Simulation summary

Within DFT (r2SCAN), MgAg5SbO6 (P-31c) (at a temperature of 600 K) is found to have a median mean free path Λ of thermal energy carriers of 3.2 nm, a median group velocity v_g of the heat carriers of 1.7 km/s and a median relaxation time of heat-carrying phonons of 1.8 ps. CrF2 (chromium(II) fluoride) (P2_1/c) was studied in r²SCAN+U and HSE06, where its low-frequency dielectric constant equals 5.3. Within DFT (r2SCAN), ZrP2S6 (P4_2/m) (at a temperature of 300 K) is found to have a lattice component of thermal conductivity (κ_l) of 1.9 W/m-K, a phonon thermal conductivity of the isotopically pure crystal of 1.9 W/m-K, a phonon thermal conductivity κ_ph in grains of size 100 nm of 1.3 W/m-K, a lattice component of thermal diffusivity of 1.3 mm²/s, a constant-volume volumetric heat capacity ρc_v of 1.42 MJ/(m³ K) and a heat-capacity-weighted anharmonic phonon linewidth as a percentage of frequency of 2.4. Within DFT (r2SCAN), Al2SiS (I-42d) is found to have an ω_max of 501 cm-1, a highest LO phonon frequency at Γ of 501 cm-1, an arithmetic mean of the phonon frequencies of 277 cm-1, a Debye temperature from the mean phonon frequency of 532 K, a max. phononic bandgap width of 12 cm-1 and a zero-point energy (ZPE) of 51.5 meV per atom. Bi2OS2 (C2/m) was studied in r²SCAN+rVV10, where its ω_max equals 607 cm-1, its highest LO phonon frequency at Γ equals 580 cm-1, its arithmetic mean of the phonon frequencies equals 198 cm-1, its Debye temperature from the mean phonon frequency equals 380 K, its max. phononic bandgap width equals 20 cm-1 and its zero-point energy (ZPE) equals 36.9 meV per atom. chalcopyrite copper indium sulfide (I-42d) was studied in DFT (r2SCAN), where its hole Fröhlich polaron binding energy equals 17 meV and its Fröhlich polaron binding energy E_p (electron) equals 5 meV. Mobile holes (h⁺) in silver magnesium indium sulfide AgMg2InS4 (I-42m) was studied in HSE06 + SOC, where its 300 K Seebeck coefficient when doped to 1e+18 carriers per cubic centimeter equals 648 μV/K, its 300 K Seebeck coefficient when doped to 1e+19 carriers per cubic centimeter equals 451 μV/K, its 300 K Seebeck coefficient when doped to 1e+20 carriers per cubic centimeter equals 262 μV/K and its 300 K Seebeck coefficient when doped to 1e+21 carriers per cubic centimeter equals 118 μV/K. the magnesium indium fluoride MgInF5 (C2/c) was studied in DFT (r2SCAN), where its hole Fröhlich polaron binding energy equals 589 meV and its Fröhlich polaron binding energy E_p (electron) equals 207 meV. Within HSE06 + SOC, mobile holes (h⁺) in silver cadmium tin telluride Ag2CdSnTe4 (I-42m) is found to have a 300 K Seebeck coefficient when doped to 1e+18 carriers per cubic centimeter of 401 μV/K, a 300 K Seebeck coefficient when doped to 1e+19 carriers per cubic centimeter of 223 μV/K, a 300 K Seebeck coefficient when doped to 1e+20 carriers per cubic centimeter of 94 μV/K and a 300 K Seebeck coefficient when doped to 1e+21 carriers per cubic centimeter of 29 μV/K. Within DFT (r2SCAN), the titanium gallium nitride Ti6Ga2N (P4/mmm) is found to have a pressure derivative of the highest mode frequency of 7.3 cm-1/GPa, a mode Grüneisen parameter of the highest-frequency phonon of 1.59, a minimum mode Grüneisen parameter for frequencies at or above 50 cm-1 of 0.9 and a K of 141 GPa. Within DFT (r2SCAN), PdSrGeN (P4/nmm) is found to have an electrical resistivity at 300 K of 35.0 μΩ cm. Ag2HgGeTeS3 (Cm) was studied in r²SCAN + SOC (remark: The undoped crystal's own electrons and holes change the coefficient by 10 μV/K or more up to 10¹⁸ per cm³ at 300 K, up to 10¹⁹ at 600 K and up to 10²⁰ at 900 K, and the second set's often at heavier doping and lower temperature too. Those values, of which some even have their sign reversed, hang on the gap, and on giving electrons and holes the same relaxation time. r2SCAN usually makes a gap too narrow. HSE06 gives these bands a gap of 0.80 eV), where its undoped Seebeck coefficient along the third-best conducting direction at 300 K equals -431 μV/K, its undoped Seebeck coefficient along the third-best conducting direction at 600 K equals -234 μV/K and its undoped Seebeck coefficient along the third-best conducting direction at 900 K equals -180 μV/K. Within r²SCAN+rVV10, Ba3BPS7 (Pnma) (at a temperature of 300 K) is found to have a percentage ratio of third-order to harmonic forces under classical thermal sampling of 17, a 100 × τ_4ph⁻¹/τ_total⁻¹ for heat-carrying modes of 13 and a percentage of lattice thermal conductivity from wave-like tunnelling of 28. KAl2(PO4)2F·4H2O (Pba2) was studied in r²SCAN+rVV10, where its one-dimensional rms displacement of K atoms at 0 K equals 0.063 Å, its one-dimensional rms displacement of Al atoms at 0 K equals 0.045 Å, its one-dimensional rms displacement of H atoms at 0 K equals 0.133 Å, its one-dimensional rms displacement of P atoms at 0 K equals 0.040 Å, its one-dimensional rms displacement of O atoms at 0 K equals 0.060 Å and its one-dimensional rms displacement of F atoms at 0 K equals 0.057 Å. Within DFT (r2SCAN), PtCaTeO6 (P312) (remark: without LO-TO splitting) is found to have a highest phonon wavenumber at q = 0 (without LO–TO splitting) of 678 cm-1. Within hybrid DFT (HSE06), BaPdI4O12 (P1) is found to have a high-frequency dielectric constant ε_∞ of 3.60, a refr. index of 1.90, a birefringence magnitude of 0.273, a R (below E_g) of 0.096 and an electronic polarisability of 33.7 Å³ per formula unit.